BFO (R3̄c, #167); r2SCAN+U; mean Bader atomic volume of bismuth 16.9 Å3; mean Bader atomic volume of iron 7.3 Å3; mean Bader atomic volume of oxygen 11.9 Å3